r²SCAN+rVV10//rev-vdW-DF2 gives the dissociation of Rh(acac)2* into Rh(acac)* and acac* on the Rh(111) surface (acac: acetylacetonate) (remark: the same calculation in rev-vdW-DF2 missed its lab check; DFT didn't follow the whole path; the slab's lower magnetic state isn't used) an ETS − EIS, with the adsorbed reactant as initial state of 1.29 eV.
r²SCAN+rVV10//rev-vdW-DF2 predicts that CNH* → NH* + C* on Al-terminated Al3Ti(110) (remark: the same calculation in rev-vdW-DF2 missed its lab check) has an ETS − EIS, with the adsorbed reactant as initial state of 0.56 eV.
r²SCAN+rVV10//rev-vdW-DF2 gives the reaction SiHCl* → SiCl* + H* on Ni(111) (remark: the same calculation in rev-vdW-DF2 missed its lab check; the saddle is mainly another motion than the bond's breaking) an ETS − EIS, with the adsorbed reactant as initial state of 0.14 eV.
rev-vdW-DF2 predicts that the reaction BF2* → BF* + F* on Mo(321) precovered with 23.4 B per nm² (1.11 nm² cell) (remark: this method missed its lab check on clean surfaces' barriers; the layer has a lower arrangement that the search missed; the barrier may be too high, as the path starts above the reactants' lowest state; the surface itself rearranges; the layer rearranges into a lower form than its reference) has an ETS − EIS, with the adsorbed reactant as initial state of 1.10 eV and a transition-state energy relative to that on the clean surface, both referenced to the gas phase of 0.82 eV.